Computed values

Al–acac bond breaking (Al(acac)Cl* → AlCl* + acac*) on the Al/Ir-terminated IrAl(110) slab (acac: acetylacetonate) was studied in harmonic transition-state theory on RPBE//rev-vdW-DF2 (remark: DFT didn't follow the whole path), where its log₁₀ of the forward rate constant kf (s⁻¹) at 200 °C equals 0.9, its log₁₀ of the forward rate constant kf (s⁻¹) at 300 °C equals 3.2, its log₁₀ of the forward rate constant kf (s⁻¹) at 400 °C equals 4.9 and its common logarithm of the rate constant of the back reaction in s⁻¹ per site, at 300 °C and unit coverages equals 7.6.

the reaction COOH* → CO* + OH* on Ir(111) was studied in harmonic transition-state theory on r2SCAN+rVV10//rev-vdW-DF2 (remark: the same calculation in rev-vdW-DF2 missed its lab check on barriers), where its log₁₀ of the forward rate constant kf (s⁻¹) at 200 °C equals 8.5, its log₁₀ of the forward rate constant kf (s⁻¹) at 300 °C equals 9.4, its log₁₀ of the forward rate constant kf (s⁻¹) at 400 °C equals 10.0 and its common logarithm of the rate constant of the back reaction in s⁻¹ per site, at 300 °C and unit coverages equals 5.5.

Within harmonic transition-state theory on rev-vdW-DF2, the surface step CCH₂CHC* + O* → CCHCHC* + OH* on the (0001) face of ruthenium (remark: this method missed its lab check on barriers) is found to have a log10 k_fwd (s⁻¹ per site, unit coverages) at 200 °C of -1.9, a log10 k_fwd (s⁻¹ per site, unit coverages) at 300 °C of 0.7, a log10 k_fwd (s⁻¹ per site, unit coverages) at 400 °C of 2.6 and a common logarithm of the rate constant of the back reaction in s⁻¹ per site, at 300 °C and unit coverages of 2.7.

the decomposition of the AlF adsorbate to Al and F adatoms on tungsten (110) was studied in harmonic transition-state theory on RPBE//rev-vdW-DF2, where its log₁₀ of the forward rate constant kf (s⁻¹) at 200 °C equals -1.5, its log₁₀ of the forward rate constant kf (s⁻¹) at 300 °C equals 0.9, its log₁₀ of the forward rate constant kf (s⁻¹) at 400 °C equals 2.6, its common logarithm of the rate constant of the back reaction in s⁻¹ per site, at 300 °C and unit coverages equals 10.5 and its log10 of the reactive sticking coefficient at 300 °C equals 0.0.

Within harmonic transition-state theory on optB88-vdW//rev-vdW-DF2, the reaction H2O* → OH* + H* on Mo(110) precovered with 15.2 O per nm² (1.12 nm² cell) (remark: the same calculation in rev-vdW-DF2 missed its lab check on clean surfaces' barriers; the surface itself rearranges; the barrier may be too high, as the path starts above the reactants' lowest state; the layer rearranges into a higher form than its reference, and a lower one may exist) is found to have a log₁₀ of the forward rate constant kf (s⁻¹) at 200 °C of -29.1, a log₁₀ of the forward rate constant kf (s⁻¹) at 300 °C of -21.9, a log₁₀ of the forward rate constant kf (s⁻¹) at 400 °C of -16.8 and a common logarithm of the rate constant of the back reaction in s⁻¹ per site, at 300 °C and unit coverages of -13.9.

the reaction Rh(acac)* + O* → Rh* + CH3C(O)2CHC(CH3)O* on Rh(211) (acac: acetylacetonate) was studied in harmonic transition-state theory on rev-vdW-DF2 (remark: this method missed its lab check on barriers), where its log10 k_fwd (s⁻¹ per site, unit coverages) at 200 °C equals -4.4, its log10 k_fwd (s⁻¹ per site, unit coverages) at 300 °C equals -1.4, its log10 k_fwd (s⁻¹ per site, unit coverages) at 400 °C equals 0.7 and its common logarithm of the rate constant of the back reaction in s⁻¹ per site, at 300 °C and unit coverages equals 7.6.

Within harmonic transition-state theory on r2SCAN+rVV10//rev-vdW-DF2, the surface reaction SiH₂_ads → SiH_ads + H_ads on CoSi(100), Co/Si termination (remark: the same calculation in rev-vdW-DF2 missed its lab check on barriers; the slab's lower magnetic state isn't used) is found to have a log₁₀ of the forward rate constant kf (s⁻¹) at 200 °C of 9.8, a log₁₀ of the forward rate constant kf (s⁻¹) at 300 °C of 10.5, a log₁₀ of the forward rate constant kf (s⁻¹) at 400 °C of 11.0 and a common logarithm of the rate constant of the back reaction in s⁻¹ per site, at 300 °C and unit coverages of 13.1.

the SiH₄* + Br* reaction yielding SiH₃* + HBr* on the Si-terminated (021) face of TiSi₂ in the C49 structure (axis convention a < c < b) was studied in harmonic transition-state theory on optB88-vdW//rev-vdW-DF2 (remark: the same calculation in rev-vdW-DF2 missed its lab check on barriers; DFT didn't follow the whole path), where its log10 k_fwd (s⁻¹ per site, unit coverages) at 200 °C equals 3.2, its log10 k_fwd (s⁻¹ per site, unit coverages) at 300 °C equals 4.8, its log10 k_fwd (s⁻¹ per site, unit coverages) at 400 °C equals 5.9 and its common logarithm of the rate constant of the back reaction in s⁻¹ per site, at 300 °C and unit coverages equals 9.9.